cubic In2NNi6 (Fm-3m), (111) surface, film thickness 8.7 Å by r²SCAN => theoretical band gap 0.0 eV
PtNi3 (I4/mmm) by HSE => theoretical band gap 0.0 eV
Al5P3Sb2 (Imm2) by GW (G0W0@r2SCAN) => theoretical band gap 1.2 eV
hexagonal BaCu2Si (P63/mmc), (10-10) surface, film thickness 7.2 Å by optB88-vdW => theoretical band gap 0.0 eV
tetragonal Br5Cs2GeI (I4mm) by HSE => theoretical band gap 1.7 eV
monoclinic Ag3Al2Cu3Ni2 (Pm) by PBEsol+SOC => theoretical band gap 0.0 eV
hexagonal PtRu5 (P-6m2), (11-20) surface, film thickness 4.1 Å by LDA => theoretical band gap 0.0 eV
RaTe, thin (110)-oriented layer, thickness ≈ 13 Å by GGA-PBEsol => theoretical band gap 1.3 eV
RuRh2Pt6 (C2/m), (001) surface, 7.8 Å film by HSE => theoretical band gap 0.0 eV
antifluorite K2O by LAK => theoretical band gap 2.1 eV
Sc3InN4 (Pmmn), (100) surface, 8.0 Å film by r²SCAN => theoretical band gap 0.0 eV
BaAu2Si (I41/amd) by HSE => theoretical band gap 0.0 eV
Nb2FeB2 (P4/mbm) by OFR2 => theoretical band gap 0.0 eV
tetragonal Pt2Ru (I4/mmm), (001) surface, film thickness 5.8 Å by HISS => theoretical band gap 0.0 eV
tetragonal AlZn3Zr4 (P4/mmm), (110) surface, film thickness 10.8 Å by HSE => theoretical band gap 0.0 eV
stibnite S3Sb2, nanosheet, number of layers: 1 by HSE06@PBE => theoretical band gap 2.0 eV [lab value: bulk S3Sb2 (Pnma): band gap = 1.63 eV (300 K, direct)]
tetragonal Cu2RhTi (I4/mmm), (100) surface, film thickness 3.6 Å by WC => theoretical band gap 0.0 eV
tetragonal MgPt2Sc2 (P4/mbm) by HSE => theoretical band gap 0.0 eV
orthorhombic Mg2S2SeZn (Cmc21) by DD-RSH-CAM => theoretical band gap 4.6 eV
monoclinic LiSSb (P21/m), (010) surface, film thickness 15.2 Å by HISS+SOC => theoretical band gap 0.0 eV
tetragonal Hf2N5NbZr2 (I4mm) by HSE => theoretical band gap 0.0 eV
tetragonal GaMoTa2 (P4/mmm), (110) surface, film thickness 9.4 Å by HSE => theoretical band gap 0.0 eV
tetragonal In3Sc2Sr (P4/mmm), (101) surface, film thickness 13.8 Å by r²SCAN => theoretical band gap 0.0 eV
orthorhombic Ga4In8P3Sb9 (Fmm2) by HISS+SOC => theoretical band gap 0.5 eV
trigonal Ba5Nb2O15Ta2 (P3m1) by GGA-PBEsol => theoretical band gap 2.8 eV
tetragonal AsBBaIr2 (I4mm), (100) surface, film thickness 9.9 Å by r2SCAN+SOC => theoretical band gap 0.0 eV
orthorhombic PtTa5 (Cmmm), (100) surface, film thickness 10.0 Å by HSE => theoretical band gap 0.0 eV
cubic Pb2Si (Fm-3m) by HSE => theoretical band gap 0.0 eV
rhombohedral AlAs2Ga4P3 (R3m), (11-20) surface, film thickness 5.9 Å by HISS+SOC => theoretical band gap 1.2 eV
orthorhombic MnZn5Zr6 (Immm) by r2SCAN+rVV10 => theoretical band gap 0.0 eV
Nb2VNi (Ama2) by GGA-PBEsol => theoretical band gap 0.0 eV
trigonal CdPb2Se2Te (P-3m1) by r²SCAN => theoretical band gap 0.7 eV